Within HSE06 on r2SCAN+rVV10 geometries, SrTiO3 in its perovskite form (I4cm phase, (001) film, biaxial strain of -1%) (remark: not checked against measurements) is found to have a computed band gap Eg of 3.60 eV.
wurtzite GaN with Ca on 8.33% of the cation sites and Zr on 8.33% of the cation sites (stress-free, one quasi-random Ga40Ca4Zr4N48 cell) was studied in hybrid DFT (HSE06) (remark: this method missed its lab check), where its computed band gap Eg (counting any defect levels) equals 2.93 eV.
Hf-doped BaTiO3 perovskite (3 Hf replacing Ti per 8 f.u.) (SQS, no configurational averaging, zero stress, space group: Cm) was studied in DD-PBE0 on r2SCAN+rVV10 geometries (remark: not checked against measurements), where its computed band gap Eg equals 4.31 eV.
wurtzite GaN co-doped with Zn (12.5% of cation sites) and Hf (12.5% of cation sites) (zero stress, single Ga36Zn6Hf6N48 SQS, homogeneous polarization switching via the nonpolar h-BN-like phase) was studied in HSE06 on r2SCAN+rVV10 geometries, where its computed band gap Eg (at the transition state) equals 2.19 eV.
Within HSE06 on r2SCAN+rVV10 geometries, polar orthorhombic (Pca21) Hf0.5Zr0.5O2 with Mg on 3.12% of the cation sites and compensating vacancies on 1.56% of the O sites ((001) film at +2% biaxial strain, one quasi-random Zr16Hf15MgO63 cell) (remark: not checked against measurements) is found to have a computed band gap Eg (counting any defect levels) of 5.21 eV.
halite-type GaN with boron replacing 4.17% of the host cations (zero external stress, random alloy modelled by one Ga46B2N48 SQS) was studied in HSE06 on r2SCAN+rVV10 geometries (remark: this method missed its lab check), where its computed band gap Eg (counting any defect levels) equals 2.27 eV.
Within HSE06 on r2SCAN+rVV10 geometries, non-polar orthorhombic (Pbcn) HfO2 with La on 3.12% of the cation sites, Al on 3.12% of the cation sites and compensating vacancies on 1.56% of the O sites (stress-free, one quasi-random Hf30LaAlO63 cell) (remark: not checked against measurements) is found to have a computed band gap Eg (counting any defect levels) of 5.00 eV.
Within DFT-LDA, ZnO:Mg (4.17 cat%), layered hexagonal structure with the layers fixed flat (zero external stress, random alloy modelled by one Zn46Mg2O48 SQS) (remark: the same calculation in HSE06 missed its lab check) is found to have a computed band gap Eg (counting any defect levels) of 1.11 eV.
Within HSE06 on r2SCAN+rVV10 geometries, (In, W) co-doped rutile TiO2 with 2 In and 1 W on Ti sites in 8 formula units (lowest-energy configuration found, zero stress, space group Imm2) (remark: not checked against measurements) is found to have a computed band gap Eg of 3.78 eV.
wurtzite GaN co-doped with Zn (25% of cation sites) and Nb (12.5% of cation sites) (zero external stress, random alloy modelled by one Ga30Zn12Nb6N48 SQS) was studied in hybrid DFT (HSE06) (remark: this method missed its lab check), where its computed band gap Eg (counting any defect levels) equals 2.08 eV.
Within DFT-LDA, polar orthorhombic (Pca21) ZrO2 with Ga on 12.5% of the cation sites and compensating vacancies on 3.12% of the O sites (stress-free, one quasi-random Zr28Ga4O62 cell) (remark: not checked against measurements; the polar phase is strongly distorted) is found to have a computed band gap Eg (counting any defect levels) of 3.77 eV.
polar o-ZrO2 with 18.8% of the cations replaced by Cr and 4.69% of the O sites left vacant as compensation (zero external stress, random alloy modelled by one Zr26Cr6O61 SQS) was studied in DFT (r2SCAN) (remark: not checked against measurements; the polar phase is strongly distorted), where its computed band gap Eg (counting any defect levels) equals 2.04 eV.
Within HSE06 on r2SCAN+rVV10 geometries, w-Al0.67Sc0.33N with 6.25% Si and 2.08% compensating vacancies on the cation sublattice (unstressed, one Al28Sc16Si3N48 SQS, +P to −P along the lowest unconstrained path located, 48 f.u. switched) is found to have a computed band gap Eg (at the transition state) of 3.49 eV.
wz-AlN with a cation-site La concentration of 16.7% ((0001)-oriented film at +1% epitaxial strain, biaxial, one Al40La8N48 special quasirandom structure, uniform switching through the hexagonal layered (h-BN-type) phase) was studied in HSE06 on r2SCAN+rVV10 geometries, where its computed band gap Eg (at the transition state) equals 3.20 eV.
La-doped rutile TiO2 with 4 La replacing Ti and 2 O vacancies per 8 formula units (lowest arrangement found, stress-free, space group Cc) was studied in DD-PBE0 on r2SCAN+rVV10 geometries (remark: not checked against measurements; the rutile cell is probably only metastable; the rutile cell is partly reconstructed), where its computed band gap Eg equals 4.85 eV.
ZrO2 with the monoclinic P21/c crystal structure (on a (001) polar-phase template at +3% epitaxial strain, each phase in its own minimum-energy orientation) was studied in HSE06 on r2SCAN+rVV10 geometries (remark: not checked against measurements), where its computed band gap Eg equals 5.25 eV.
Within HSE06 on r2SCAN+rVV10 geometries, Pca2_1 ZrO2:(Y,Si) with 12.5% Y and 6.25% Si on the cation sublattice and 3.12% charge-compensating V_O on the O sublattice (stress-free, one Zr26Y4Si2O62 SQS, homogeneous ferroelectric reversal, oxygen shifting across the cation planes via the Pbcm phase) is found to have a computed band gap Eg (at the transition state) of 4.92 eV.
Within DFT-LDA, tetragonal (P42/nmc) ZrO2 with Si on 12.5% of the cation sites, with the dopants clustered on neighbouring sites (stress-free, Zr28Si4O64 cell) (remark: not checked against measurements; the tetragonal cell is distorted, and is tetragonal only on average) is found to have a computed band gap Eg (counting any defect levels) of 3.69 eV.
tetragonal (P42/nmc) ZrO2 co-doped with Al on 3.12% and Y on 3.12% of the cation sites, with compensating vacancies on 1.56% of the O sites (zero external stress, random alloy modelled by one Zr30AlYO63 SQS) was studied in hybrid DFT (HSE06) (remark: not checked against measurements), where its computed band gap Eg (counting any defect levels) equals 5.58 eV.
B3-type ZnO with Mg at 16.7% cation-site occupancy (zero external stress, random alloy modelled by one Zn40Mg8O48 SQS) was studied in HSE06 on r2SCAN+rVV10 geometries (remark: this method missed its lab check), where its computed band gap Eg (counting any defect levels) equals 2.82 eV.
Within HSE06 on r2SCAN+rVV10 geometries, a 3-layer stack of BN in Ab Ca Ac stacking (sites labeled bottom to top, uppercase for anions and lowercase for cations) (remark: not checked against measurements) is found to have a computed band gap Eg of 5.70 eV.
Within HSE06 on r2SCAN+rVV10 geometries, perovskite LaScO3 ((110) film at 0% biaxial strain, space group P-1) (remark: not checked against measurements) is found to have a computed band gap Eg of 5.84 eV.
polar orthorhombic (Pca21) ZrO2 with N on 6.25% of the anion sites and compensating vacancies on 3.12% of the O sites (stress-free, Zr32O58N4 cell) was studied in hybrid DFT (HSE06) (remark: not checked against measurements; the polar phase is strongly distorted; a more distorted form of the stress-free polar phase is lower), where its computed band gap Eg (counting any defect levels) equals 4.51 eV.
(Al, Ta) co-doped rutile TiO2 with 1 Al and 1 Ta on Ti sites in 8 formula units (coherent (110) epitaxy on RuO2, most stable of the configurations tested, Cm) was studied in HSE06 on r2SCAN+rVV10 geometries (remark: not checked against measurements; for one orientation of the dopants), where its computed band gap Eg equals 3.64 eV.